DFT results

When MgAuB4 (P6/mmm) is calculated with MACE-MPA-0 (machine-learned potential), the average volume per atom is 9.8 Å³ per atom.